Computed values

Crystal & Symmetry & Theory & Magnetization M [μB per atom] \\
\hline
alpha-titanium & - & r²SCAN & 0.00 \\
Zr$_3$Nb$_2$GaAl$_3$ & Cmcm, #63 & r²SCAN & 0.00 \\